Compound, System, Functional, Force pulling the SiCl back (at 9.71 fs) [eV/Å], Force pulling the SiCl back (at 20.17 fs) [eV/Å], Force pulling the SiCl back (at 33.78 fs) [eV/Å], Force pulling the SiCl back (at 49.14 fs) [eV/Å], Force pulling the SiCl back (at 68.94 fs) [eV/Å], Force pulling the SiCl back (at 93.14 fs) [eV/Å]
"Si(100)-(2×1), with one H on each dimer atom, then modified (H replaced by Cl: 5.1 per nm²)", "recoil ejection of SiCl from the surface, kick along the outward normal to the group SiCl as a whole, which has 3 Si-Si bonds to the surface and whose Si lies 1.93 Å below the highest atom, 1.18 nm² cell at 0 K, one trajectory after a recoil of 9.554 eV", r²SCAN molecular dynamics, 3.45, 4.72, 3.91, 2.04, 1.54, 1.07